Computed values

## Cs2ZrSe3 (space group Cmcm), at 300 K
r2SCAN+rVV10 results
grain-interior phonon thermal conductivity parallel to a at 100 nm grain size: 0.24 W/mK
intragrain lattice thermal conductivity along b for a grain size of 100 nm: 0.32 W/mK
κ_L along c in a single 100 nm grain: 1.0 W/mK

## magnesium zinc fluoride (Mg2ZnF6) (space group Pnnm), calculated at 600 K
DFT (r2SCAN) results
grain-interior phonon thermal conductivity parallel to a at 100 nm grain size: 2.1 W/mK
intragrain lattice thermal conductivity along b for a grain size of 100 nm: 3.7 W/mK
κ_L along c in a single 100 nm grain: 3.3 W/mK

## nickel platinum oxide (NiPtO4) (space group Cmmm), calculated at 300 K
r2SCAN+U results
grain-interior phonon thermal conductivity parallel to a at 100 nm grain size: 16 W/mK
intragrain lattice thermal conductivity along b for a grain size of 100 nm: 8.1 W/mK
κ_L along c in a single 100 nm grain: 50 W/mK

## zinc manganese oxide (ZnMn2O6) (space group P-31m), calculated at 300 K
r2SCAN+U results
remark: metallic, and in good metals electrons carry most of the heat; the lattice part leaves out scattering by electrons, so may be too high
grain-interior phonon thermal conductivity parallel to a at 100 nm grain size: 5.9 W/mK
intragrain lattice thermal conductivity along b for a grain size of 100 nm: 5.9 W/mK
κ_L along c in a single 100 nm grain: 2.9 W/mK

## olivine-type InYbCaS4, calculated at 600 K
r2SCAN+rVV10 results
grain-interior phonon thermal conductivity parallel to a at 100 nm grain size: 0.83 W/mK
intragrain lattice thermal conductivity along b for a grain size of 100 nm: 1.5 W/mK
κ_L along c in a single 100 nm grain: 1.3 W/mK

## scandium tellurite (Sc2(TeO3)3) (space group P6_3/m), calculated at 600 K
DFT (r2SCAN) results
grain-interior phonon thermal conductivity parallel to a at 100 nm grain size: 0.72 W/mK
intragrain lattice thermal conductivity along b for a grain size of 100 nm: 0.72 W/mK
κ_L along c in a single 100 nm grain: 1.7 W/mK

## SrCaMgSbAs (space group Cmc21), at 300 K
r2SCAN+rVV10 results
grain-interior phonon thermal conductivity parallel to a at 100 nm grain size: 2.1 W/mK
intragrain lattice thermal conductivity along b for a grain size of 100 nm: 1.2 W/mK
κ_L along c in a single 100 nm grain: 1.7 W/mK

## potassium plumbate (K2PbO3) (space group P6_3/mcm), calculated at 600 K
DFT (r2SCAN) results
grain-interior phonon thermal conductivity parallel to a at 100 nm grain size: 1.8 W/mK
intragrain lattice thermal conductivity along b for a grain size of 100 nm: 1.8 W/mK
κ_L along c in a single 100 nm grain: 1.1 W/mK